Calculated properties

formula  space group  system  theory  remark  result  measured
FeSiTa  Pnma  Ti-for-Ta substitution, on 1 of 8 sublattice sites  r2SCAN+SOC  -  density of electronic states g(E) within roughly 0.4 eV on either side of the Fermi level 0.630 states/eV per atom  -
Ti3Ni4  R-3  Lu substituting for Ti, 1 in 12  DFT-HSE06  -  density of electronic states g(E) within roughly 0.4 eV on either side of the Fermi level 0.487 states/eV per atom  -
In22Pd3Sn2Y6  P2  dopants on mutually distant sites  DFT-HSE06  -  density of electronic states g(E) within roughly 0.4 eV on either side of the Fermi level 0.342 states/eV per atom  -
CGe4Si5  Cm  -  DFT-r2SCAN  -  density of electronic states g(E) within roughly 0.4 eV on either side of the Fermi level 0.043 states/eV per atom  -
inverse spinel Fe3O4  -  -  DFT-HSE06  -  density of electronic states g(E) within roughly 0.4 eV on either side of the Fermi level 0.227 states/eV per atom; degree of spin polarisation around EF -100 %; maximum atom-resolved spin moment 4.016 μB  ordered moment = 4 μB (powder, for Fe, 298 K, A (tetrahedral) site, room temperature uncertain)
Mg4N8Nb3Zr  R-3m  neutral N monovacancy (next to 3 Mg and 3 Nb), 32-atom supercell  DFT-r2SCAN  -  density of electronic states g(E) within roughly 0.4 eV on either side of the Fermi level 0.271 states/eV per atom  -
GeNiTa  Pnma  -  DFT-PBEsol  -  density of electronic states g(E) within roughly 0.4 eV on either side of the Fermi level 0.547 states/eV per atom  -
In5GaS8  I-4  neutral In interstitial, 28-atom cell  DFT-HSE06  -  density of electronic states g(E) within roughly 0.4 eV on either side of the Fermi level 0.183 states/eV per atom  -
Al2AsIn4N5  Cm  neutral N monovacancy (next to 4 In), 36-atom supercell  DFT-HSE06  -  density of electronic states g(E) within roughly 0.4 eV on either side of the Fermi level 0.131 states/eV per atom  -
Ca2PtAu  Fm-3m  -  DFT (LDA)  -  density of electronic states g(E) within roughly 0.4 eV on either side of the Fermi level 0.455 states/eV per atom  -
AuCuSn2  P3m1  Cd-for-Sn substitution (site 1 of 8), on 1 of 24 sublattice sites  HISS  -  density of electronic states g(E) within roughly 0.4 eV on either side of the Fermi level 0.282 states/eV per atom  -
FeGa4  Im-3m  neutral Fe monovacancy, 25-atom supercell  DFT-r2SCAN  -  density of electronic states g(E) within roughly 0.4 eV on either side of the Fermi level 0.414 states/eV per atom; degree of spin polarisation around EF 13.67 %; total magnetic moment per cell 4.913 μB; maximum atom-resolved spin moment 1.819 μB  -
BaCu3S3  Pm-3n  -  DFT-r2SCAN  -  density of electronic states g(E) within roughly 0.4 eV on either side of the Fermi level 0.313 states/eV per atom  -
C7Hf5Ta2  C2/m  -  BEEF-vdW  -  density of electronic states g(E) within roughly 0.4 eV on either side of the Fermi level 0.223 states/eV per atom  -
β-AlCo  -  Cu-for-Co substitution, on 1 of 16 sublattice sites  AM05  -  density of electronic states g(E) within roughly 0.4 eV on either side of the Fermi level 0.515 states/eV per atom  -
AuCa8Pt5  I-4  -  optPBE-vdW  -  density of electronic states g(E) within roughly 0.4 eV on either side of the Fermi level 0.395 states/eV per atom  -
CsCl-type RuSi  Pm-3m  Pb-for-Si substitution, on 1 of 16 sublattice sites  DFT (LDA)  -  density of electronic states g(E) within roughly 0.4 eV on either side of the Fermi level 0.207 states/eV per atom  -
In2LaMg6  P4/mmm  Ga-for-In substitution, on 1 of 8 sublattice sites  DFT-r2SCAN  -  density of electronic states g(E) within roughly 0.4 eV on either side of the Fermi level 0.371 states/eV per atom  -
AuBa2F2Te2  P-4m2  neutral F monovacancy (site 2 of 2), 28-atom supercell  DFT (LDA)  -  density of electronic states g(E) within roughly 0.4 eV on either side of the Fermi level 0.431 states/eV per atom  -
AgF3  Im-3  -  DFT-r2SCAN  -  density of electronic states g(E) within roughly 0.4 eV on either side of the Fermi level 0.249 states/eV per atom  -
Fe5Si3  P63/mcm  Be substituting for Si, 1 in 12  DFT-PBEsol  -  density of electronic states g(E) within roughly 0.4 eV on either side of the Fermi level 0.916 states/eV per atom; degree of spin polarisation around EF -31.52 %; total magnetic moment per cell 29.65 μB; maximum atom-resolved spin moment 2.204 μB  -
Ag2In  P-6m2  Al-for-In substitution (site 1 of 3), on 1 of 16 sublattice sites  DFT-HSE06  doubtful  density of electronic states g(E) within roughly 0.4 eV on either side of the Fermi level 0.218 states/eV per atom  -
NbVW2  F-43m  neutral V vacancy, 32-atom cell  DFT-PBEsol  -  density of electronic states g(E) within roughly 0.4 eV on either side of the Fermi level 0.798 states/eV per atom  -
InPd2Pt  P4/mmm  neutral In on the Pt site, 32-atom supercell  TM  -  density of electronic states g(E) within roughly 0.4 eV on either side of the Fermi level 0.635 states/eV per atom  -